Simulation summary

HSE predicts that Ca<sub>4</sub>PtBiO [I4mm] has a near-Fermi-level density of states (DOS, window half-width ≈ 0.4 eV) of 0.271 states/eV per atom.